Computed values

According to r2SCAN meta-GGA, Sr3CuTe2O9 (P-3m1) has an electronic density of states N(EF) with SO coupling of 0.08 per eV per atom. According to r2SCAN meta-GGA, the Zr-Au-Al compound ZrAuAl2 (Cmcm) has an electronic density of states N(EF) with SO coupling of 0.57 per eV per atom. According to r2SCAN meta-GGA, Hf3Ta2Ge3 (hafnium tantalum germanide) (P6_3/mcm) has an electronic density of states N(EF) with SO coupling of 0.51 per eV per atom. At the r2SCAN meta-GGA level, the Sc-Hf-Pd-Au compound ScHfPdAu (F-43m) shows an electronic density of states N(EF) with SO coupling of 0.75 per eV per atom.